Calculated properties

Task: estimate the rev-vdW-DF2 result for N-substituted TiSi(210) (one Si replaced in the terminating Si/Ti plane) (axes b < c < a) (remark: this method missed its lab check on pure metals).
Answer: substitutional impurity formation energy (μ_N set by gaseous NH3 minus 3/2 H2, μ_Si by bulk solid Si) 0.55 eV and segregation energy E_seg with respect to the same type of site at a depth of 5.0 Å (negative if this site is favoured) -0.65 eV

Q: What does HSE06 + Boltzmann transport with a constant mean free path give for YRh3B2 (P6/mmm) (after r2SCAN structural relaxation) (remark: not checked against measurements)?
A: The three-axis-averaged transverse orbital Δρ/ρ(0) at Bℓ = 100 T nm (ℓ the mean free path) is 1.4 %, the three-axis-averaged transverse orbital Δρ/ρ(0) at Bℓ = 1000 T nm (ℓ the mean free path) is 45 %, the three-axis-averaged longitudinal orbital magnetoresistance at Bλ = 100 T·nm is 0.69 % and the three-axis-averaged longitudinal orbital magnetoresistance at Bλ = 1000 T·nm is 14 %.

Task: estimate the rev-vdW-DF2 result for an adlayer of CH3C on the Al-terminated (110) surface of Al3Ta (lateral cell area: 1.4 nm²) (remark: not checked against measurements; the surface itself rearranges; at best metastable in rev-vdW-DF2; lies above a mixture of thinner and denser layers in rev-vdW-DF2).
Answer: E_f per adsorbate at 9.3 nm⁻² (average, referenced to CH4(g) and H2(g)) 2.66 eV

Task: estimate the r2SCAN+rVV10//rev-vdW-DF2 result for loss of one H atom from adsorbed SiHOCH3 to the surface, forming SiOCH3* and H*, on Si-terminated TaSi2(10-12) (remark: not checked against measurements; the surface itself rearranges).
Answer: ΔE_rxn (species adsorbed separately) -0.24 eV

Q: What does HSE06-D3(BJ)//r2SCAN+rVV10 give for the etch step (*O)3Si(SH) + HF(g) → (*O)2SiF(SH) + *OH (HF breaking the Si-O back bond) on α-cristobalite SiO2(101) with 4.9 single silanols per nm² (1.63 nm² cell) (remark: not checked against measurements)?
A: The adsorption energy ΔE_ads of the unreacted species (more negative = more strongly bound) is -0.53 eV, the energy of the product state with respect to the non-interacting reactants is 0.64 eV and the reaction energy from separated reactants to product at the most favorable site found is -0.30 eV.

Q: What does LDA give for a rutile TiO2 supercell (8 formula units) with 1 Zr substituting for Ti (P1 phase, epitaxially strained in the (101) plane to match RuO2) (remark: not checked against measurements; for one orientation of the dopants)?
A: The energy of the strained cell relative to the stress-free cell is 37.6 meV per formula unit, the average in-plane stress σ_avg (> 0 for tension) is -8.4 GPa, the strain applied to the film plane via the basal-plane lattice parameter (tension positive) is -3.46 % and the in-plane strain imposed via lattice parameter c (positive = tensile) is 3.96 %.

Q: What does DD-PBE0 + transition-state theory with r2SCAN prefactors give for a-InGaZnO4 containing one V_O (remark: a learned potential made the glass; not checked against measurements)?
A: The sample-to-sample σ of the diffusion activation energy E_a(D), charge +2, temperature range 100–400 °C is 0.16 eV.

Q: What does CCSD(T)//ωB97X-D3(BJ) give for the gas-phase dissociation InH(OMe)2 → InH(OMe) + OCH3 (remark: not checked against measurements)?
A: The D_0 is 3.23 eV.